Calculated properties

Formula; Space group; Theory; Cell volume per atom [Å3/atom]
Cu₂CdTiO₄; I4̄2m, no. 121; r2SCAN meta-GGA; 11.7